Calculated properties

Within SevenNet-l3i5 (machine-learned potential), monoclinic LaNb2O8Sc (space group C2, no. 5) (remark: without LO-TO splitting) is found to have a highest phonon wavenumber at q = 0 (without LO–TO splitting) of 773 cm^-1.

Within MACE-MPA-0+D3(BJ) (machine-learned potential), orthorhombic AsGaInP (space group Pmm2, no. 25) (remark: without LO-TO splitting) is found to have a highest phonon wavenumber at q = 0 (without LO–TO splitting) of 322 cm^-1.

orthorhombic AlAsBSb (space group Pmm2, no. 25) was studied in MACE-MPA-0 (machine-learned potential) (remark: without LO-TO splitting), where its highest phonon wavenumber at q = 0 (without LO–TO splitting) equals 414 cm^-1.

tetragonal Co3NiRu (space group I4mm, no. 107) was studied in PET-OMat-S (machine-learned potential) (remark: without LO-TO splitting), where its highest phonon wavenumber at q = 0 (without LO–TO splitting) equals 238 cm^-1.

trigonal Cd5Mg3O8 (space group P3m1, no. 156) was studied in MACE-MPA-0 (machine-learned potential) (remark: without LO-TO splitting), where its highest phonon wavenumber at q = 0 (without LO–TO splitting) equals 558 cm^-1.

orthorhombic Ge7Si (space group Amm2, no. 38) was studied in r2SCAN (remark: without LO-TO splitting), where its highest phonon wavenumber at q = 0 (without LO–TO splitting) equals 395 cm^-1.

monoclinic Bi3Li2NaS6 (space group C2/m, no. 12) (+3% biaxial strain in the (010) plane) was studied in PBE (remark: without LO-TO splitting), where its highest phonon wavenumber at q = 0 (without LO–TO splitting) equals 247 cm^-1.

hexagonal tin (space group P63/mmc, no. 194) was studied in LDA (remark: without LO-TO splitting), where its highest phonon wavenumber at q = 0 (without LO–TO splitting) equals 196 cm^-1. When Sn (β-Sn, I41/amd) is measured, the highest zone-centre phonon is 126.6 cm⁻¹ (Γ5 mode, zero-pressure value of fit to pressure data, Raman spectroscopy).

Within MACE-MPA-0 (machine-learned potential), tetragonal CaCu2GeSe4 (space group I-4, no. 82) (remark: without LO-TO splitting) is found to have a highest phonon wavenumber at q = 0 (without LO–TO splitting) of 224 cm^-1.

Within PBEsol, trigonal Ge6Pb2Si3Sn (space group P31m, no. 157) (-2.4% biaxial strain in the (0001) plane) (remark: without LO-TO splitting) is found to have a highest phonon wavenumber at q = 0 (without LO–TO splitting) of 361 cm^-1.

Within PBE, a sheet of Sn2SeS3 (remark: without LO-TO splitting) is found to have a highest phonon wavenumber at q = 0 (without LO–TO splitting) of 328 cm^-1.

Cu3Zn2 (space group R-3m) was studied in PET-MAD-S 1.6 (machine-learned potential) (remark: without LO-TO splitting), where its highest phonon wavenumber at q = 0 (without LO–TO splitting) equals 237 cm^-1.